| crystal | system | method | remark | z (mid-plane of the sheet = 0) [Å] |
|---|---|---|---|---|
| Ru adatom on a free-standing GaS monolayer containing a single top-layer S vacancy | where it lands from above | r2SCAN+rVV10 | this method missed its lab check | 2.70 |
| one potassium atom on an unsupported 1H-phase WS$_2$ monolayer with one sulfur vacancy on the upper side | where it lands from above | r2SCAN+rVV10 | this method missed its lab check | 3.27 |